Calculated properties

At the HISS level, an O vacancy with 2 H atoms added near the interface between SiO<sub>2</sub> and GaN(1-100) (at a depth of 0.7 Å in amorphous SiO<sub>2</sub> from interface 1) (remark: one site in one model; shallow levels aren't counted; the passivant doesn't stay bonded at the defect; includes a wider rearrangement of the stack) shows a lowest-energy charge state with the Fermi level at the GaN valence band edge of 4 e and a q(E<sub>F</sub> = E<sub>CBM</sub>), GaN of 0.00 e.